r2SCAN gives LiAc2I3 (I4/mmm) a crystal density of 6.14 g/cm³, an energy above the convex hull of competing phases of 96 meV/atom, an energy of cohesion of 3.26 eV atom⁻¹ and a Fermi-level density of states of 0.18 per eV per atom. r2SCAN+U predicts that rhombohedral Al1 Co1 O3 (R-3, #148) has a crystal density of 5.21 g/cm³ and an energy above the convex hull of competing phases of 48 meV/atom. r2SCAN gives Bi4Ti3O12 (Cc) a crystal density of 7.96 g/cm³, an energy above the convex hull of competing phases of -14 meV/atom and an energy of cohesion of 5.30 eV atom⁻¹. Measurements on Bi4Ti3O12 (phase not stated) find a density of 8.04 g/cm³. r2SCAN gives hexagonal Au4 Ba1 (P6_3/mmc, #194) a crystal density of 10.13 g/cm³, an energy above the convex hull of competing phases of 194 meV/atom, an energy of cohesion of 3.50 eV atom⁻¹ and a Fermi-level density of states of 0.35 per eV per atom. r2SCAN+U+rVV10 predicts that rhombohedral O14 V2 W3 (R-3m, #166) has a crystal density of 5.58 g/cm³. r2SCAN predicts that Ti8O15 (C2/m) has a crystal density of 4.01 g/cm³, an energy above the convex hull of competing phases of 12 meV/atom, an energy of cohesion of 6.77 eV atom⁻¹ and a Fermi-level density of states of 0.14 per eV per atom. r2SCAN predicts that hexagonal Hf2 Os3 Si1 (P6_3/mmc, #194) has a crystal density of 16.55 g/cm³, an energy above the convex hull of competing phases of 165 meV/atom, an energy of cohesion of 7.50 eV atom⁻¹ and a Fermi-level density of states of 0.91 per eV per atom. r2SCAN predicts that scheelite-type barium tungstate (I4_1/a, #88) has a crystal density of 6.33 g/cm³, an energy above the convex hull of competing phases of -88 meV/atom and an energy of cohesion of 6.42 eV atom⁻¹. As measured, it has a density of 6.4 g/cm³ (tetragonal). r2SCAN gives Tl2Ru2O7 pyrochlore a crystal density of 9.00 g/cm³, an energy above the convex hull of competing phases of -6 meV/atom and an energy of cohesion of 4.37 eV atom⁻¹. r2SCAN predicts that hexagonal Al4 Cs1 Te2 Y3 (P-6m2, #187) has a crystal density of 4.39 g/cm³, an energy above the convex hull of competing phases of 106 meV/atom, an energy of cohesion of 4.10 eV atom⁻¹ and a Fermi-level density of states of 0.17 per eV per atom. PBEsol predicts that orthorhombic Ca1 O4 Rh2 (Cmcm, #63) has a crystal density of 6.81 g/cm³ and an energy above the convex hull of competing phases of 118 meV/atom. r2SCAN predicts that hexagonal O9 Rb2 Si4 (P6_3/m, #176) has a crystal density of 3.77 g/cm³, an energy above the convex hull of competing phases of 7 meV/atom and an energy of cohesion of 5.88 eV atom⁻¹. Experiment gives O9 Rb2 Si4 (amorphous) a density of 2.862 g/cm³. r2SCAN gives rhombohedral B3 Mn1 (R-3m, #166) a crystal density of 4.60 g/cm³, an energy above the convex hull of competing phases of 236 meV/atom, an energy of cohesion of 5.49 eV atom⁻¹ and a Fermi-level density of states of 0.20 per eV per atom. r2SCAN+U predicts that triclinic Ag23 F48 K1 Ni7 Y1 (P-1, #2) has a crystal density of 5.93 g/cm³ and an energy above the convex hull of competing phases of 31 meV/atom. r2SCAN predicts that cubic Al4 Mg19 Sr6 (F-43m, #216) has a crystal density of 2.34 g/cm³, an energy above the convex hull of competing phases of 2 meV/atom, an energy of cohesion of 2.11 eV atom⁻¹ and a Fermi-level density of states of 0.46 per eV per atom. r2SCAN predicts that tetragonal Al2 Rh3 Ti1 (P4/nmm, #129) has a crystal density of 8.26 g/cm³, an energy above the convex hull of competing phases of 4 meV/atom, an energy of cohesion of 5.80 eV atom⁻¹ and a Fermi-level density of states of 0.26 per eV per atom. r2SCAN predicts that orthorhombic Ba1 Ga2 Nb2 O12 Sr3 (Ibam, #72) has a crystal density of 6.10 g/cm³, an energy above the convex hull of competing phases of 3 meV/atom and an energy of cohesion of 5.97 eV atom⁻¹. r2SCAN+rVV10 gives ScAgC6Te2 (P21/m) a crystal density of 4.77 g/cm³, an energy above the convex hull of competing phases of 61 meV/atom, an energy of cohesion of 6.18 eV atom⁻¹ and a Fermi-level density of states of 0.01 per eV per atom. r2SCAN gives rhombohedral C4 N1 Ti3 W2 (R-3m, #166) a crystal density of 9.52 g/cm³, an energy of cohesion of 7.38 eV atom⁻¹ and a Fermi-level density of states of 0.37 per eV per atom. r2SCAN+rVV10 gives tetragonal cadmium sulphide (P4_2/mnm, #136) a crystal density of 4.57 g/cm³, an energy above the convex hull of competing phases of 47 meV/atom and an energy of cohesion of 2.94 eV atom⁻¹. In the lab, CdS (P63mc) shows a cohesive energy of 2.84 eV per atom (heats of formation). In the lab, CdS (hexagonal, P63mc) shows a density of 4.82 g/cm³ (298 K). r2SCAN predicts that monoclinic Ac3 Al1 O6 (P2_1/c, #14) has a crystal density of 8.74 g/cm³, an energy above the convex hull of competing phases of 210 meV/atom and an energy of cohesion of 6.51 eV atom⁻¹. r2SCAN gives tetragonal Pd1 Ru1 Y2 (P4/mmm, #123) a crystal density of 7.83 g/cm³, an energy above the convex hull of competing phases of -24 meV/atom, an energy of cohesion of 5.33 eV atom⁻¹ and a Fermi-level density of states of 0.34 per eV per atom. r2SCAN gives tetragonal Pb3 Rh8 Sc6 (P4/mmm, #123) a crystal density of 9.31 g/cm³, an energy above the convex hull of competing phases of 30 meV/atom, an energy of cohesion of 5.28 eV atom⁻¹ and a Fermi-level density of states of 0.41 per eV per atom. r2SCAN predicts that orthorhombic Bi1 Na1 O5 Si1 (Pna2_1, #33) has a crystal density of 4.79 g/cm³, an energy above the convex hull of competing phases of 73 meV/atom and an energy of cohesion of 4.67 eV atom⁻¹. r2SCAN predicts that orthorhombic Ca3 O7 Sn2 (Cmc2_1, #36) has a crystal density of 4.99 g/cm³, an energy above the convex hull of competing phases of 25 meV/atom and an energy of cohesion of 5.33 eV atom⁻¹. r2SCAN gives rhombohedral Co4 Cu1 Ti3 (R-3m, #166) a crystal density of 7.35 g/cm³, an energy above the convex hull of competing phases of 29 meV/atom, an energy of cohesion of 4.88 eV atom⁻¹ and a Fermi-level density of states of 0.43 per eV per atom. r2SCAN gives Sc4SiON2 (P63/mmc) a crystal density of 4.01 g/cm³, an energy of cohesion of 6.21 eV atom⁻¹ and a Fermi-level density of states of 0.283 per eV per atom. r2SCAN predicts that orthorhombic B2 Be8 Cl5 F17 (Pmm2, #25) has a crystal density of 1.81 g/cm³ and an energy of cohesion of 4.97 eV atom⁻¹. r2SCAN gives trigonal C7 Ti3 W4 (P3m1, #156) a crystal density of 11.11 g/cm³, an energy above the convex hull of competing phases of 54 meV/atom, an energy of cohesion of 7.58 eV atom⁻¹ and a Fermi-level density of states of 0.16 per eV per atom. r2SCAN gives Mg5PtIn (P4/mmm) a crystal density of 4.88 g/cm³, an energy above the convex hull of competing phases of 1 meV/atom, an energy of cohesion of 2.78 eV atom⁻¹ and a Fermi-level density of states of 0.33 per eV per atom. r2SCAN gives Cs2La4Y2Ge5Se7 (P1) a crystal density of 4.98 g/cm³, an energy above the convex hull of competing phases of 147 meV/atom, an energy of cohesion of 4.61 eV atom⁻¹ and a Fermi-level density of states of 0.10 per eV per atom. r2SCANh gives monoclinic Pd1 S15 Sc32 Se32 (Cm, #8) a crystal density of 4.08 g/cm³.